Simulation summary

Compound, Symmetry, Functional, Result
Au2Ca3O4, C2/m, "the study of doping limits (r2SCAN, against HSE06's band edges)", VBM-referenced Fermi energy at the hole-doping limit 0.19 eV; n-type doping limit below the CBM 1.67 eV
WNb5Sb2, P42/nnm, r2SCAN meta-GGA, ρ 10.26 g/cm^3; energy relative to the most stable decomposition products 64 meV/atom; cohesive energy 5.89 eV atom⁻¹; D(E_F) 0.35 per eV per atom
ZnSiN2, P3m1, "a calculation of effective masses (r2SCAN on HSE06's structure, without spin-orbit coupling)", "absolute CBM offset between spin channels 0.00 eV; energy of the next band above the CBM at the same k-point, relative to the CBM 3.31 eV; minimum VB1–VB2 splitting over states near the VBM 0.00 eV; hole effective mass in the lightest direction 0.94 m0; effective hole mass m_h* along the direction of largest mass 41.08 m0; absolute VBM offset between spin channels 0.00 eV"
Be3HgTe4, P-43m, r2SCAN+rVV10, net magnetization 0.0 μB per atom
Au2Ta3C, P3m1, r2SCAN meta-GGA, net magnetization 0.0 μB per atom
PdLi2GeO4(101) slab, Pnnm, r2SCAN meta-GGA, work function φ 5.1 eV
VAgF6, C2/m, r2SCANh, net magnetization 0.0 μB per atom
TiSi2O6, C2/c, HSE06 hybrid DFT, E_form -3.0 eV atom⁻¹
Sc5AsSe4(010) slab, Immm, r2SCAN meta-GGA, E_surf 0.5 J/m^2
Zn2MgGdN16H32Cl8, C2/m, r2SCAN+rVV10, ρ 2.41 g/cm^3; energy relative to the most stable decomposition products 178 meV/atom; cohesive energy 3.40 eV atom⁻¹
Cu2CdHfS4, I-4, HSE06 hybrid DFT, calculated VBM–CBM gap 2.5 eV
Cd2AgAs6, I212121, r2SCAN meta-GGA, average volume per atom 25 Å^3/atom